Relaxed structures from a DFT study of TaAl3 (I4/mmm); D022 structure, in hydrostatic tension

They can include metastable forms, forms that only their symmetry keeps from distorting, and reference structures, such as a clean host or a free molecule. Many lattices were held, and may come from another functional.

The crystal (TaAl3), relaxed in r2SCAN with its hydrostatic tensile strain held at 0.8%:
{"group": "I4/mmm", "cell": {"a": 3.863, "c": 8.566}, "sites": [["Al", "2b", 0, 0, 0.5], ["Al", "4d", 0, 0.5, 0.25], ["Ta", "2a", 0, 0, 0]]}

The crystal (TaAl3), relaxed in r2SCAN with its hydrostatic tensile strain held at 2%:
{"group": "I4/mmm", "cell": {"a": 3.908, "c": 8.671}, "sites": [["Al", "2b", 0, 0, 0.5], ["Al", "4d", 0, 0.5, 0.25], ["Ta", "2a", 0, 0, 0]]}

The crystal (TaAl3), relaxed in r2SCAN with its hydrostatic tensile strain held at 4%:
{"group": "I4/mmm", "cell": {"a": 3.983, "c": 8.848}, "sites": [["Al", "2b", 0, 0, 0.5], ["Al", "4d", 0, 0.5, 0.25], ["Ta", "2a", 0, 0, 0]]}

The crystal (TaAl3), relaxed in r2SCAN with its hydrostatic tensile strain held at 6%:
{"group": "I4/mmm", "cell": {"a": 4.058, "c": 9.026}, "sites": [["Al", "2b", 0, 0, 0.5], ["Al", "4d", 0, 0.5, 0.25], ["Ta", "2a", 0, 0, 0]]}

The crystal (TaAl3), relaxed in r2SCAN with its hydrostatic tensile strain held at 8%:
{"group": "I4/mmm", "cell": {"a": 4.132, "c": 9.207}, "sites": [["Al", "2b", 0, 0, 0.5], ["Al", "4d", 0, 0.5, 0.25], ["Ta", "2a", 0, 0, 0]]}

The crystal (TaAl3), relaxed in r2SCAN with its hydrostatic tensile strain held at 10%:
{"group": "I4/mmm", "cell": {"a": 4.206, "c": 9.393}, "sites": [["Al", "2b", 0, 0, 0.5], ["Al", "4d", 0, 0.5, 0.25], ["Ta", "2a", 0, 0, 0]]}

The crystal (TaAl3), relaxed in r2SCAN with its hydrostatic tensile strain held at 12%:
{"group": "I4/mmm", "cell": {"a": 4.277, "c": 9.584}, "sites": [["Al", "2b", 0, 0, 0.5], ["Al", "4d", 0, 0.5, 0.25], ["Ta", "2a", 0, 0, 0]]}

The crystal (TaAl3), relaxed in r2SCAN with its hydrostatic tensile strain held at 14%:
{"group": "I4/mmm", "cell": {"a": 4.348, "c": 9.781}, "sites": [["Al", "2b", 0, 0, 0.5], ["Al", "4d", 0, 0.5, 0.25], ["Ta", "2a", 0, 0, 0]]}

The crystal (TaAl3), relaxed in r2SCAN with its hydrostatic tensile strain held at 18%:
{"group": "I4/mmm", "cell": {"a": 4.483, "c": 10.2}, "sites": [["Al", "2b", 0, 0, 0.5], ["Al", "4d", 0, 0.5, 0.25], ["Ta", "2a", 0, 0, 0]]}

The crystal (TaAl3), relaxed in r2SCAN with its hydrostatic tensile strain held at 20%:
{"group": "I4/mmm", "cell": {"a": 4.547, "c": 10.426}, "sites": [["Al", "2b", 0, 0, 0.5], ["Al", "4d", 0, 0.5, 0.25], ["Ta", "2a", 0, 0, 0]]}

The crystal (TaAl3), relaxed in r2SCAN with its hydrostatic tensile strain held at 16%:
{"group": "I4/mmm", "cell": {"a": 4.415, "c": 9.994}, "sites": [["Al", "2b", 0, 0, 0.5], ["Al", "4d", 0, 0.5, 0.25], ["Ta", "2a", 0, 0, 0]]}

The crystal (TaAl3), relaxed in PBEsol with its hydrostatic tensile strain held at 0.8%:
{"group": "I4/mmm", "cell": {"a": 3.86, "c": 8.575}, "sites": [["Al", "2b", 0, 0, 0.5], ["Al", "4d", 0, 0.5, 0.25], ["Ta", "2a", 0, 0, 0]]}

The crystal (TaAl3), relaxed in PBEsol with its hydrostatic tensile strain held at 2%:
{"group": "I4/mmm", "cell": {"a": 3.905, "c": 8.679}, "sites": [["Al", "2b", 0, 0, 0.5], ["Al", "4d", 0, 0.5, 0.25], ["Ta", "2a", 0, 0, 0]]}

The crystal (TaAl3), relaxed in PBEsol with its hydrostatic tensile strain held at 4%:
{"group": "I4/mmm", "cell": {"a": 3.98, "c": 8.858}, "sites": [["Al", "2b", 0, 0, 0.5], ["Al", "4d", 0, 0.5, 0.25], ["Ta", "2a", 0, 0, 0]]}

The crystal (TaAl3), relaxed in PBEsol with its hydrostatic tensile strain held at 6%:
{"group": "I4/mmm", "cell": {"a": 4.055, "c": 9.037}, "sites": [["Al", "2b", 0, 0, 0.5], ["Al", "4d", 0, 0.5, 0.25], ["Ta", "2a", 0, 0, 0]]}

The crystal (TaAl3), relaxed in PBEsol with its hydrostatic tensile strain held at 8%:
{"group": "I4/mmm", "cell": {"a": 4.128, "c": 9.22}, "sites": [["Al", "2b", 0, 0, 0.5], ["Al", "4d", 0, 0.5, 0.25], ["Ta", "2a", 0, 0, 0]]}

The crystal (TaAl3), relaxed in PBEsol with its hydrostatic tensile strain held at 10%:
{"group": "I4/mmm", "cell": {"a": 4.201, "c": 9.406}, "sites": [["Al", "2b", 0, 0, 0.5], ["Al", "4d", 0, 0.5, 0.25], ["Ta", "2a", 0, 0, 0]]}

The crystal (TaAl3), relaxed in PBEsol with its hydrostatic tensile strain held at 12%:
{"group": "I4/mmm", "cell": {"a": 4.274, "c": 9.595}, "sites": [["Al", "2b", 0, 0, 0.5], ["Al", "4d", 0, 0.5, 0.25], ["Ta", "2a", 0, 0, 0]]}

The crystal (TaAl3), relaxed in PBEsol with its hydrostatic tensile strain held at 14%:
{"group": "I4/mmm", "cell": {"a": 4.345, "c": 9.79}, "sites": [["Al", "2b", 0, 0, 0.5], ["Al", "4d", 0, 0.5, 0.25], ["Ta", "2a", 0, 0, 0]]}

The crystal (TaAl3), relaxed in PBEsol with its hydrostatic tensile strain held at 18%:
{"group": "I4/mmm", "cell": {"a": 4.483, "c": 10.197}, "sites": [["Al", "2b", 0, 0, 0.5], ["Al", "4d", 0, 0.5, 0.25], ["Ta", "2a", 0, 0, 0]]}

The crystal (TaAl3), relaxed in PBEsol with its hydrostatic tensile strain held at 20%:
{"group": "I4/mmm", "cell": {"a": 4.55, "c": 10.41}, "sites": [["Al", "2b", 0, 0, 0.5], ["Al", "4d", 0, 0.5, 0.25], ["Ta", "2a", 0, 0, 0]]}

The crystal (TaAl3), relaxed in PBEsol with its hydrostatic tensile strain held at 16%:
{"group": "I4/mmm", "cell": {"a": 4.413, "c": 9.998}, "sites": [["Al", "2b", 0, 0, 0.5], ["Al", "4d", 0, 0.5, 0.25], ["Ta", "2a", 0, 0, 0]]}

The crystal (TaAl3), relaxed in RPBE with its hydrostatic tensile strain held at 0.8%:
{"group": "I4/mmm", "cell": {"a": 3.912, "c": 8.682}, "sites": [["Al", "2b", 0, 0, 0.5], ["Al", "4d", 0, 0.5, 0.25], ["Ta", "2a", 0, 0, 0]]}

The crystal (TaAl3), relaxed in RPBE with its hydrostatic tensile strain held at 2%:
{"group": "I4/mmm", "cell": {"a": 3.958, "c": 8.788}, "sites": [["Al", "2b", 0, 0, 0.5], ["Al", "4d", 0, 0.5, 0.25], ["Ta", "2a", 0, 0, 0]]}

The crystal (TaAl3), relaxed in RPBE with its hydrostatic tensile strain held at 4%:
{"group": "I4/mmm", "cell": {"a": 4.034, "c": 8.969}, "sites": [["Al", "2b", 0, 0, 0.5], ["Al", "4d", 0, 0.5, 0.25], ["Ta", "2a", 0, 0, 0]]}

The crystal (TaAl3), relaxed in RPBE with its hydrostatic tensile strain held at 6%:
{"group": "I4/mmm", "cell": {"a": 4.109, "c": 9.152}, "sites": [["Al", "2b", 0, 0, 0.5], ["Al", "4d", 0, 0.5, 0.25], ["Ta", "2a", 0, 0, 0]]}

The crystal (TaAl3), relaxed in RPBE with its hydrostatic tensile strain held at 8%:
{"group": "I4/mmm", "cell": {"a": 4.183, "c": 9.339}, "sites": [["Al", "2b", 0, 0, 0.5], ["Al", "4d", 0, 0.5, 0.25], ["Ta", "2a", 0, 0, 0]]}

The crystal (TaAl3), relaxed in RPBE with its hydrostatic tensile strain held at 10%:
{"group": "I4/mmm", "cell": {"a": 4.257, "c": 9.528}, "sites": [["Al", "2b", 0, 0, 0.5], ["Al", "4d", 0, 0.5, 0.25], ["Ta", "2a", 0, 0, 0]]}

The crystal (TaAl3), relaxed in RPBE with its hydrostatic tensile strain held at 12%:
{"group": "I4/mmm", "cell": {"a": 4.329, "c": 9.722}, "sites": [["Al", "2b", 0, 0, 0.5], ["Al", "4d", 0, 0.5, 0.25], ["Ta", "2a", 0, 0, 0]]}

The crystal (TaAl3), relaxed in RPBE with its hydrostatic tensile strain held at 14%:
{"group": "I4/mmm", "cell": {"a": 4.401, "c": 9.923}, "sites": [["Al", "2b", 0, 0, 0.5], ["Al", "4d", 0, 0.5, 0.25], ["Ta", "2a", 0, 0, 0]]}

The crystal (TaAl3), relaxed in RPBE with its hydrostatic tensile strain held at 18%:
{"group": "I4/mmm", "cell": {"a": 4.539, "c": 10.342}, "sites": [["Al", "2b", 0, 0, 0.5], ["Al", "4d", 0, 0.5, 0.25], ["Ta", "2a", 0, 0, 0]]}

The crystal (TaAl3), relaxed in RPBE with its hydrostatic tensile strain held at 20%:
{"group": "I4/mmm", "cell": {"a": 4.606, "c": 10.564}, "sites": [["Al", "2b", 0, 0, 0.5], ["Al", "4d", 0, 0.5, 0.25], ["Ta", "2a", 0, 0, 0]]}

The crystal (TaAl3), relaxed in RPBE with its hydrostatic tensile strain held at 16%:
{"group": "I4/mmm", "cell": {"a": 4.469, "c": 10.138}, "sites": [["Al", "2b", 0, 0, 0.5], ["Al", "4d", 0, 0.5, 0.25], ["Ta", "2a", 0, 0, 0]]}
